the BaLaPd₂P₂ (11-20) surface in P-3m1 (film thickness 6.3 Å) was studied in GGA-PBEsol, where its work function equals 3.46 eV. Within HSE, the Cu₆Zn₅Ge (001) surface in P2/m (film thickness 19.1 Å) is found to have a work function of 4.66 eV. the SrLaSi₄ (100) surface in I-4m2 (film thickness 6.6 Å) was studied in MS-PBEl, where its work function equals 3.28 eV. The (001) surface of Ti3VC3 in Cmcm (4.3 Å film) was studied in DFT-LDA, where its work function equals 4.40 eV. Within DFT-LDA, the (110) surface of MgNbCo2 in Fm-3m (6.3 Å film) is found to have a work function of 4.69 eV. Within r²SCAN, the FeAl₆Si₂ (10-10) surface in P-62m (film thickness 17.3 Å) is found to have a work function of 3.94 eV. Within r2SCAN+rVV10, the MgNiSi (100) surface in P4/nmm (film thickness 9.6 Å) is found to have a work function of 4.38 eV. A (001) thin film of ZrPdIn₂ (~10 Å thick, indexed on the ordered crystal's axes) was studied in r²SCAN, where its work function equals 4.17 eV. the TiPdSi (001) surface in Pnma (film thickness 11.0 Å) was studied in r2SCAN+D3(BJ), where its work function equals 3.94 eV. Within r²SCAN, the BaIrIn₂ (110) surface in Cmcm (film thickness 4.1 Å) (remark: doubtful) is found to have a work function of 3.31 eV. the CaNiAgGe (100) surface in P4/nmm (film thickness 7.9 Å) was studied in DFT-LDA, where its work function equals 3.51 eV. the UPt₃ (0001) surface in P6₃/mmc (film thickness 5.0 Å) was studied in PBEsol+SOC (remark: doubtful), where its work function equals 4.62 eV. Within HSE, the PtTe (101) surface in P4₂/mmc (film thickness 6.8 Å) is found to have a work function of 5.23 eV. A (100) thin film of CaRuSn (~9 Å thick, indexed on the ordered crystal's axes, outermost Ca replaced by Cd) was studied in EV93 (remark: doubtful: a label or description may not fit the structure that was computed), where its work function equals 3.76 eV. the Ta₄Ir (100) surface in I4/m (film thickness 3.6 Å) was studied in GGA-PBEsol, where its work function equals 3.95 eV. Within HSE, the Mg₆IrPd₂ (10-10) surface in P-3m1 (film thickness 7.9 Å) is found to have a work function of 3.75 eV. The (10-10) surface of Li3PrSb2 in P-3m1 (3.9 Å film) was studied in GGA-PBEsol, where its work function equals 3.08 eV. A neutral S vacancy (site 1 of 8) in a sheet of HfZr2TiS8 (36-atom cell) was studied in GGA-PBEsol, where its work function equals 5.25 eV. Within WC, the HgSnBi₂ (110) surface in Fm-3m (film thickness 13.5 Å) is found to have a work function of 4.12 eV. An isolated sheet of WReS₄ in Pmmn (1 ML) was studied in rVV10, where its work function equals 4.58 eV. Within r2SCAN+SOC, the Ta₃Mo₅ (100) surface in I4mm (film thickness 9.0 Å) is found to have a work function of 4.59 eV. Within r²SCAN, the Ag₃ZnAl₆ (10-10) surface in P-3m1 (film thickness 5.1 Å) is found to have a work function of 4.36 eV. The (0001) surface of Pt2AuAg3 in P-3m1 (14.1 Å film) was studied in r²SCAN, where its work function equals 4.89 eV. Within HISS, the MgPd₅Ag₄ (110) surface in P4/mmm (film thickness 4.5 Å) is found to have a work function of 4.62 eV.